Simulation summary

[r2SCAN+rVV10] NaCl (110) [Fm-3m] covered by MgTe2 (110) [Pa-3], fit 2: work of separation = 0.389 J m-2, minimum interfacial distance = 2.42 Å, interfacial dipole shift = 1.51 eV
[r2SCAN+rVV10] CaO (110) (rock salt structure) covered by RuAl (110) (remark: this method failed a lab check: a work of adhesion's change between two substrates): work of separation = 1.72 J m-2, work of adhesion (lesser of the work of separation and twice the metal surface energy) = 1.72 J m-2, equilibrium contact angle = 111 deg